Calculated properties

amorphous Ga-Zn-O with Ga:Zn = 5:1, Ga atom (bonded to 4 O at 1.81 to 1.87 Å) (the 2nd highest in coupling of 3 such), defect-free, quenched sample 5
functional: r²SCAN with semicore states
remark: such values missed their lab check; a learned potential made the glass; the sign means little, as η is near 1
quadrupole coupling C_Q of ⁷¹Ga: -7.7 MHz

amorphous Ga-Zn oxide (Ga:Zn = 2:1), Ga atom (bonded to 5 O at 1.89 to 2.03 Å), defect-free, quenched sample 3
functional: r²SCAN with semicore states
remark: such values missed their lab check; a learned potential made the glass
quadrupole coupling C_Q of ⁷¹Ga: -19.1 MHz

amorphous Ga2O3 (a-Ga2O3), Ga atom (bonded to 4 O; to 5 O without the defect; 2.25 Å from the defect) at an O vacancy (charge 0; the missing O was bonded to 3 Ga; nearest metals Ga at 1.4 Å, Ga at 1.8 Å, Ga at 2.2 Å, Ga at 2.8 Å and Ga at 3.0 Å)
functional: HSE06 on r²SCAN geometries
remark: such values missed their lab check; a learned potential made the glass
quadrupole coupling C_Q of ⁷¹Ga: 26.7 MHz

amorphous In-Ga-O with In:Ga = 1:5, Ga atom (bonded to 4 O at 1.79 to 1.91 Å) (the lower in coupling of 2 such), defect-free, quenched sample 4
functional: r²SCAN with semicore states
remark: such values missed their lab check; a learned potential made the glass
quadrupole coupling C_Q of ⁷¹Ga: 22.2 MHz

amorphous Ga-Zn-O with Ga:Zn = 1:1, Ga atom (bonded to 4 O; 3.03 Å from the defect) at an O vacancy holding two H (charge +2; as one H on metal and a hydroxyl; the missing O was bonded to 2 Ga and 1 Zn; nearest metals Zn at 1.7 Å, Ga at 1.8 Å, Ga at 3.0 Å, Ga at 3.1 Å and Ga at 3.6 Å)
functional: LAK on r²SCAN geometries
remark: such values missed their lab check; a learned potential made the glass; includes a lasting rearrangement of the glass
quadrupole coupling C_Q of ⁷¹Ga: -17.8 MHz

amorphous multicomponent oxide with In, Ga and Zn cations in a mole ratio of 4:1:1, Ga atom (neighbours O at 1.80, 1.85 and 1.89 Å; H at 1.64 Å; nearest metal In at 3.36 Å; 1.64 Å from the defect) at interstitial H (charge -1; as H on metal; nearest metals Ga at 1.6 Å, In at 2.0 Å, In at 3.1 Å, In at 3.3 Å and In at 3.4 Å)
functional: r2SCAN
remark: such values missed their lab check; a learned potential made the glass; usually not the lowest form at this charge; includes a lasting rearrangement of the glass; the sign means little, as η is near 1
quadrupole coupling C_Q of ⁷¹Ga: 11.8 MHz
field-gradient asymmetry η: 0.97

amorphous multicomponent oxide with In, Ga and Zn cations in a mole ratio of 2:3:1, Ga atom (bonded to 4 O; to 5 O without the defect; 3.89 Å from the defect) at an O vacancy holding two H (charge 0; as two H on metals; the missing O was bonded to 2 In and 2 Ga; nearest metals Ga at 2.2 Å, In at 2.3 Å, In at 2.4 Å, Ga at 2.5 Å and In at 3.4 Å)
functional: HSE06 on r²SCAN geometries
remark: such values missed their lab check; a learned potential made the glass
quadrupole coupling C_Q of ⁷¹Ga: 28.3 MHz

amorphous In-Ga-O with In:Ga = 2:1, Ga atom (bonded to 5 O at 1.84 to 2.06 Å), defect-free, quenched sample 6
functional: LAK on r²SCAN geometries
remark: such values missed their lab check; a learned potential made the glass
quadrupole coupling C_Q of ⁷¹Ga: 13.8 MHz

amorphous In-Ga-Zn oxide (In:Ga:Zn = 1:4:1), Ga atom (bonded to 4 O at 1.82 to 1.87 Å) (the higher in coupling of 2 such), defect-free, quenched sample 8
functional: r²SCAN with semicore states
remark: such values missed their lab check; a learned potential made the glass
quadrupole coupling C_Q of ⁷¹Ga: 14.0 MHz

amorphous In-Ga-O with In:Ga = 1:1, Ga atom (bonded to 4 O; 3.84 Å from the defect) at an O vacancy holding one H (charge +1; as H on metal; the missing O was bonded to 2 In and 1 Ga; nearest metals Ga at 1.7 Å, In at 2.2 Å, In at 2.3 Å, In at 3.6 Å and In at 3.7 Å)
functional: LAK on r²SCAN geometries
remark: such values missed their lab check; a learned potential made the glass; the sign means little, as η is near 1
quadrupole coupling C_Q of ⁷¹Ga: -17.2 MHz

amorphous multicomponent oxide with In, Ga and Zn cations in a mole ratio of 3:2:1, Ga atom (bonded to 4 O at 1.82 to 1.87 Å), defect-free, quenched sample 5
functional: r²SCAN with semicore states
remark: such values missed their lab check; a learned potential made the glass
quadrupole coupling C_Q of ⁷¹Ga: 13.7 MHz

amorphous In-Ga-O with In:Ga = 1:2, Ga atom (bonded to 4 O; 2.61 Å from the defect) at interstitial H (charge -1; as a hydroxyl; nearest metals Ga at 2.4 Å, Ga at 2.6 Å, In at 2.7 Å, Ga at 2.9 Å and In at 2.9 Å)
functional: HSE06 on r²SCAN geometries
remark: such values missed their lab check; a learned potential made the glass; metals trap two of the electrons, and in HSE06 such forms are almost never as stable as charge +1; includes a lasting rearrangement of the glass
quadrupole coupling C_Q of ⁷¹Ga: 21.1 MHz